Computed values

When Na₃TaS₄ (sodium tantalum sulfide) (I4̄2m) is calculated with DFT-PBEsol, the directional harmonic mean hole mass ⟨1/mh*⟩⁻¹ is 3.447 m0, the polycrystalline shear modulus in the Voigt-Reuss-Hill approximation is 5.75 GPa, the Young's modulus E in the Hill approximation is 15.97 GPa, the stiffness matrix element C11 is 32.06 GPa, the stiffness matrix element C12 is 20.06 GPa and the stiffness matrix element C13 is 20.60 GPa.